Calculated properties

[r2SCAN meta-GGA] Mn6Al11Tl (P-1), two solute atoms far from each other (remark: not the ground state): shortest Tl–Tl distance = 4.587 Å